1. Y2MnSe4 (yttrium manganese selenide) (No. 141), sulfur-on-selenium substitution (S(Se)), 1 out of 16: r²SCAN net spin moment of the cell 20 μB, largest spin moment on one atom 4.495 μB
2. Al2PN (Cm), O substituting for P (site 1 of 2), 1 in 9: LDA (remark: doubtful) net spin moment of the cell 0.278 μB, largest spin moment on one atom 0.153 μB
3. Cu2SnBr6, neutral Cu-on-Sn antisite in a sheet, 36-atom cell: r²SCAN net spin moment of the cell 1 μB, largest spin moment on one atom 0.525 μB
4. Ba2WO5 (barium tungsten oxide) (No. 62), iron-on-tungsten substitution (Fe(W)), 1 out of 4: r²SCAN+rVV10 net spin moment of the cell 4 μB, largest spin moment on one atom 2.294 μB